Simulation summary

With r2SCAN with semicore states, we obtain for an O atom (bonded to 3 In and 1 Zn at 2.02 to 2.19 Å) in underdense amorphous InGaZnO₄ of density 5.53 g/cm³ (defect-free quenched configuration #2) (remark: such values missed their lab check; a learned potential made the glass) a ¹⁷O NMR quadrupolar coupling parameter C_Q of -2.25 MHz.